Simulation summary

Formula; System; Theory; Remark; Mixing energy relative to isostructural W₂MoReS₈ and W₂MoReSe₈ sheets [meV/atom]
W₂MoReSe₇S; atomically thin sheet; DFT-r2SCAN; doubtful: it includes the strain energy of another functional's geometry; 14.45
W2MoReSeS7; sheet; DFT-r2SCAN; doubtful: it includes the strain energy of another functional's geometry; -12.96